Calculated properties

AgPdSr₂(110) slab in Fm3̄m, thickness t = 10.6 Å / DFT-r2SCAN / surface energy per unit area: 0.56 J/m2
Fe₄Mo(101) slab in I4/m, thickness t = 7.9 Å / DFT-PBEsol / magnetic moment: 1.72 μ_B/atom
K₃CsTe₂Cl₈I₄ in P4̄m2 / RS-DDH / median ħω of optical transitions: 7.034 eV
Al₄Mo in Cm, Zn_Al center (site 1 of 7), 1 out of 24 / WC (remark: doubtful: it includes the strain energy of another functional's geometry) / substitution energy E_sub: 0.74 eV
GaCuSr₂O₃S(100) slab in P4/nmm, thickness t = 7.7 Å / r²SCAN+D4 / electron affinity (EA): 2.95 eV
TiTaNbRh in F-43m, Mo substituting for Ta, 1 in 8 / SCAN+rVV10 / DOS near EF (about ±0.4 eV): 0.815 states/eV per atom
MnPbAg₂Cl₆(101̄0) slab in R3̄, thickness t = 7.7 Å / DFT-HSE06 (remark: doubtful: the result may have an error that comes from the set-up or the analysis) / maximum spin magnetic moment on a single atom: 4.556 μ_B
Nb4SiBi2 in I4/mcm, (100) surface, 10.5 Å film / r²SCAN+SOC (remark: doubtful: it includes the strain energy of another functional's geometry) / surface energy per unit area: 1.32 J/m2
AlOCl in Pca2₁, atomically thin sheet, 2-layer stack / DFT (LDA) / ionization potential: 8.07 eV
Ti2WB2 in P4/mbm / DFT (LDA) (remark: doubtful: it includes the strain energy of another functional's geometry) / ΔHf: -0.69 eV atom⁻¹
GaInLa₂ in P4/mmm / optB88-vdW / calculated band gap: 0.00 eV
Pd7In3 in C2/m / DFT-r2SCAN / ΔHf: -0.54 eV atom⁻¹
SiO₂ in Cc / HISS / calculated maximum gap around the Fermi energy: 8.392 eV / calculated energy gap between occupied and unoccupied states: 8.392 eV; vs experiment: SiO2 (amorphous, fused silica): band gap = 9.0 eV (298 K)
CuNb₅(110) slab in P4/mmm, thickness t = 9.3 Å / SG4 / work function: 4.40 eV
RhSn2 in Fm-3m, Al substituting for Sn, 1 in 16 / DFT-HSE06 / substitution energy E_sub: -0.22 eV
In₂ZnMg₆ in P6̄2m / DFT-r2SCAN / ΔHf: -0.11 eV atom⁻¹